Calculations on atomic C adsorbed on W(110) with rev-vdW-DF2 yield a nearest surface W distance from adsorbate C of 2.00 Å.